Simulation summary

| crystal | symmetry | case | functional | calculated bandgap [eV] |
|---|---|---|---|---|
| HfTiN | Cmmm, #65 | -0.5% axial strain in the [100] direction | optB88-vdW | 0.00 |
| BaPbF4 | R-3m, #166 | - | PBE0@PBE | 6.86 |
| CrPS3 | C2/m, #12 | - | DFT-LDA | 0.00 |
| WMoSe2Te2 | P3m1, #156 | - | r²SCAN+rVV10 | 0.80 |